Zr6C2B (space group #162) by MACE-MPA-0 (machine-learned potential) → elastic tensor component C44 32.53 GPa, Poisson's ratio νH in the Hill approximation 0.298
Ga5N2P3 (space group #160) by PBEsol → elastic tensor component C44 51.81 GPa, Poisson's ratio νH in the Hill approximation 0.273, calculated Vickers hardness (empirical relation) 8.390 GPa, vL (polycrystal) 6.123 km/s, polycrystalline shear wave velocity 3.423 km/s, ΘD (elastic) 446.1 K
Li2ZnSiTe4 (space group I-42m) by PET-OMAD-S (machine-learned potential) → elastic tensor component C44 11.45 GPa, Poisson's ratio νH in the Hill approximation 0.324, vL (polycrystal) 3.159 km/s, polycrystalline shear wave velocity 1.611 km/s, ΘD (elastic) 176.7 K
SrHfSb (space group #139) by MACE-MPA-0 (machine-learned potential) → elastic tensor component C44 26.65 GPa, Poisson's ratio νH in the Hill approximation 0.288, vL (polycrystal) 3.352 km/s, polycrystalline shear wave velocity 1.829 km/s, ΘD (elastic) 197.5 K
MgPtSi (space group F-43m) by PBEsol → elastic tensor component C44 30.26 GPa, Poisson's ratio νH in the Hill approximation 0.382, vL (polycrystal) 4.538 km/s, polycrystalline shear wave velocity 1.980 km/s, ΘD (elastic) 257.6 K
Au4Pd3 (space group #139) by SevenNet-l3i5 (machine-learned potential) → elastic tensor component C44 41.26 GPa, Poisson's ratio νH in the Hill approximation 0.403, vL (polycrystal) 3.307 km/s, polycrystalline shear wave velocity 1.335 km/s, ΘD (elastic) 175.3 K
NaCuS (space group #194) by PET-OMat-S (machine-learned potential) → elastic tensor component C44 14.64 GPa, Poisson's ratio νH in the Hill approximation 0.282, vL (polycrystal) 4.679 km/s, polycrystalline shear wave velocity 2.577 km/s, ΘD (elastic) 324.8 K
ZnIn4P4Se (space group #160) by MACE-MPA-0 (machine-learned potential) → elastic tensor component C44 22.19 GPa, Poisson's ratio νH in the Hill approximation 0.318, vL (polycrystal) 4.634 km/s, polycrystalline shear wave velocity 2.392 km/s, ΘD (elastic) 268.6 K
Hg3Mg3ZnSe7 (space group #146) by PET-OMat-S (machine-learned potential) → elastic tensor component C44 14.20 GPa, frequency of the highest optical mode at Γ in the computed cell 271.0 cm⁻¹, enthalpy of mixing ΔH_mix from the R3 end members Hg3Zn4Se7 and Hg3Mg4Se7 1.550 meV atom⁻¹, Poisson's ratio νH in the Hill approximation 0.335, vL (polycrystal) 3.488 km/s, polycrystalline shear wave velocity 1.736 km/s
Hf3NbCN3 (space group #123) by MACE-MPA-0 (machine-learned potential) → elastic tensor component C44 114.2 GPa, Poisson's ratio νH in the Hill approximation 0.286, vL (polycrystal) 6.299 km/s, polycrystalline shear wave velocity 3.450 km/s, ΘD (elastic) 505.6 K
Ti4InSnC2 (space group P-6m2) by PET-MAD-S 1.6 (machine-learned potential) → elastic tensor component C44 91.06 GPa, Poisson's ratio νH in the Hill approximation 0.205, vL (polycrystal) 6.228 km/s, polycrystalline shear wave velocity 3.792 km/s, ΘD (elastic) 505.9 K
Ca4GeS5 (space group #79) by PET-MAD-S 1.6 (machine-learned potential) → elastic tensor component C44 25.24 GPa, Poisson's ratio νH in the Hill approximation 0.226, vL (polycrystal) 5.893 km/s, polycrystalline shear wave velocity 3.506 km/s, ΘD (elastic) 406.6 K